Task: estimate the GGA-PBEsol result for Ru2FeNi [C2/m].
Answer: net magnetization 0.52 μ_B/atom

Q: What does SevenNet-l3i5 (machine-learned potential) give for an isolated sheet of BiVBr6 (uniaxially strained by +2% along a shortest lattice vector)?
A: The elastic strain energy is 0.659 meV/atom and the uniaxial stress (tension positive) is 0.199 N/m.

Q: What does AM05 give for ordered AlP0.5As0.5 [Cm]?
A: The m_h* (harmonic average over directions) is 0.283 m_0.

Q: What does GGA-PBEsol give for NiAuSn6Bi2 [C2] (-2.25% (010) biaxial strain)?
A: The atomic volume is 24.1 Å³/atom.